First-principles data

Formula & Symmetry & Case & Functional & Remark & Result \\
\hline
ordered Mg$_{0.5}$Cd$_{0.25}$Zn$_{0.25}$S & Cm & pressure: 6 GPa & TASK & - & calculated min. direct gap 3.972 eV \\
HfAsO$_4$F & C2/m & - & GGA-PBEsol & - & ΔH$_f$ -2.50 eV per atom \\
Y2ScGaN4 & I-4m2 & - & TPSS & - & calculated E$_g$ 0.67 eV \\
Mn$_2$NiPd & P4/nmm & - & r²SCAN & not the ground state; doubtful: it relaxed to a cell whose proportions differ from the given one's by over 8% & atomic volume 13.9 Å³ per atom \\
Ti$_3$Co$_2$Au$_3$ & P-62m & pressure: 2 GPa & r²SCAN & - & atomic volume 14.8 Å³ per atom \\
Cd1 Cu2 Ge1 S3 Se1 & P1 & P1 ordering, 50% unlike pairs & MACE-MPA-0 (machine-learned potential) & - & incompressibility 60 GPa \\
La$_2$ZnPtO$_6$ & C2/m & - & GGA-PBEsol & - & frequency of the lowest Γ-point optical mode (negative values denote imaginary frequencies) 91.03 cm⁻¹ \\
Ta$_4$Al$_{23}$ & P6$_3$/mmc & - & LDA & - & calculated E$_g$ 0.00 eV \\